Simulation summary

Task: estimate the r²SCAN+rVV10 result for the (11-20) surface of CdInAsS (space group R3m) (ending in CdInAsS over CdInAsS).
Answer: tensile surface stress averaged over directions 0.3 N/m

Q: What does DFT-r2SCAN give for the tetragonal Sc-Zr-Cu compound Sc<sub>2</sub>ZrCu(110) surface (space group #123) (terminated by Sc<sub>2</sub>ZrCu over Sc<sub>2</sub>ZrCu)?
A: The tensile surface stress averaged over directions is 1.2 N/m.

Task: estimate the r²SCAN+rVV10 result for the cubic Ca-Au-Bi compound CaAuBi(110) surface (space group #216) (terminated by half a plane of CaAuBi over CaAuBi).
Answer: tensile surface stress averaged over directions 0.7 N/m

Task: estimate the DFT-r2SCAN result for the trigonal TiScSbO<sub>6</sub>(0001) surface (space group #163) (terminated by half a plane of Sc over 3 O).
Answer: tensile surface stress averaged over directions -5.8 N/m

Q: What does DFT-r2SCAN give for the (100) surface plane of tetragonal tantalum iron boride (Ta<sub>2</sub>FeB<sub>2</sub>) (space group #127) (terminated by half a plane of Fe over B)?
A: The tensile surface stress averaged over directions is 2.8 N/m.

Task: estimate the DFT-r2SCAN result for the monoclinic Nb-Rh compound NbRh(001) surface (space group #10) (terminated by NbRh over NbRh).
Answer: tensile surface stress averaged over directions 2.8 N/m

Q: What does DFT-r2SCAN give for the (0001) surface plane of hexagonal iron molybdenum nitride (FeMoN<sub>2</sub>) (space group #194) (terminated by half a plane of Fe over N)?
A: The tensile surface stress averaged over directions is 0.4 N/m.

Q: What does DFT-r2SCAN give for the (112) surface plane of tetragonal strontium palladium silver germanide (SrPdAgGe<sub>2</sub>) (space group #119) (terminated by Ge over SrPdAg)?
A: The tensile surface stress averaged over directions is 0.4 N/m.

Task: estimate the DFT-r2SCAN result for the (11-20) surface of EuCo2Al9 (space group P6/mmm) (ending in half a plane of Al over 2 Al and EuCo2Al3).
Answer: tensile surface stress averaged over directions 0.7 N/m

Q: What does DFT-r2SCAN give for the (121) surface of Ho2AlSi2 (space group Immm) (ending in Ho over Si)?
A: The tensile surface stress averaged over directions is 1.2 N/m.

Task: estimate the DFT-r2SCAN result for the cubic Li-Mg-Au-Sn compound LiMgAuSn(100) surface (space group #216) (terminated by half a plane of MgSn over LiAu).
Answer: tensile surface stress averaged over directions 2.1 N/m

Q: What does DFT-r2SCAN give for the (10-10) surface of LaMgZn (space group P-62m) (ending in La over Zn)?
A: The tensile surface stress averaged over directions is 0.7 N/m.

Task: estimate the DFT-r2SCAN result for the tetragonal Ni<sub>2</sub>La<sub>3</sub>P<sub>2</sub>N<sub>3</sub>(101) surface (space group #139) (terminated by half a plane of N over La and Ni).
Answer: tensile surface stress averaged over directions -0.2 N/m

Q: What does DFT-r2SCAN give for the (010) surface of LaIr2B2 (space group Fddd) (ending in B over LaIr2)?
A: The tensile surface stress averaged over directions is 2.5 N/m.

Task: estimate the r²SCAN+rVV10 result for the (10-1) surface plane of monoclinic yttrium gallium telluride (Y<sub>6</sub>GaTe<sub>5</sub>) (space group #12) (terminated by Y over Y<sub>4</sub>GaTe<sub>5</sub>).
Answer: tensile surface stress averaged over directions 1.3 N/m

Q: What does DFT-r2SCAN give for the trigonal Au-In compound Au<sub>3</sub>In<sub>2</sub>(0001) surface (space group #164) (terminated by In over Au)?
A: The tensile surface stress averaged over directions is 1.4 N/m.

Q: What does DFT-r2SCAN give for the (010) surface plane of orthorhombic calcium vanadium oxide (CaV<sub>4</sub>O<sub>10</sub>) (space group #25) (terminated by half a plane of O over VO)?
A: The tensile surface stress averaged over directions is -0.4 N/m.

Q: What does DFT-r2SCAN give for the tetragonal Rh<sub>2</sub>LaSi<sub>2</sub>N(101) surface (space group #139) (terminated by half a plane of La over Rh)?
A: The tensile surface stress averaged over directions is 0.6 N/m.

Q: What does DFT-r2SCAN give for the (103) surface plane of tetragonal yttrium titanium germanide (YTiGe) (space group #139) (terminated by half a plane of Ti over Ge)?
A: The tensile surface stress averaged over directions is 0.7 N/m.

Task: estimate the DFT-r2SCAN result for the (100) surface plane of orthorhombic scandium chromium boride (Sc<sub>2</sub>CrB<sub>6</sub>) (space group #55) (terminated by B over half a plane of B and Sc).
Answer: tensile surface stress averaged over directions 0.9 N/m

Q: What does DFT-r2SCAN give for the orthorhombic Ge<sub>3</sub>O<sub>4</sub>(110) surface (space group #55) (terminated by Ge over O)?
A: The tensile surface stress averaged over directions is -0.8 N/m.

Q: What does DFT-r2SCAN give for the (110) surface of Co2FeGa (space group Fm-3m) (ending in Co2FeGa over Co2FeGa)?
A: The tensile surface stress averaged over directions is 1.9 N/m.

Task: estimate the DFT-r2SCAN result for the hexagonal La<sub>5</sub>Si<sub>3</sub>O<sub>13</sub>(10-10) surface (space group #176) (terminated by 2 O over SiO).
Answer: tensile surface stress averaged over directions 0.8 N/m

Task: estimate the DFT-r2SCAN result for the (001) surface of YAlGe (space group Cmcm) (ending in half a plane of Al over YGe).
Answer: tensile surface stress averaged over directions 1.2 N/m